unsupported (010) nanosheet comprising 6 cationic layers of m-Hf$_{0.5}$Zr$_{0.5}$O$_{2}$ (P21/c), alternating Hf and Zr planes, 1 HF adsorbed per 27 Å² cell on each surface
functional: r²SCAN+rVV10
remark: not checked against measurements
spacing between cation layers 1 and 2 (counted from the surface, mean of both faces): 2.606 Å
spacing between cation layers 2 and 3 (counted from the surface, mean of both faces): 2.613 Å
spacing between cation layers 3 and 4 (counted from the surface, mean of both faces): 2.601 Å

vacuum-separated ZrO$_{2}$ (111) slab containing 5 cation planes and constructed from the non-centrosymmetric orthorhombic structure (space group Pca2_1), polar axis along c, under -3% biaxial strain, clean surfaces labeled by the as-cut polarization
functional: r²SCAN+rVV10
remark: not checked against measurements; the film left that phase as it relaxed, and what it became depends on the search
spacing between cation layers 1 and 2 (counted from the polarization's positive face): 2.998 Å
spacing between cation layers 2 and 3 (counted from the polarization's positive face): 3.054 Å
spacing between cation layers 3 and 4 (counted from the polarization's positive face): 3.054 Å
spacing between cation layers 4 and 5 (counted from the polarization's positive face): 2.998 Å